[phonons alone in PBEsol, at 300 K] Sc2 Te4 Zr1 (No. 12): electronic mean free path ℓ at T = 300 K = 8.5 nm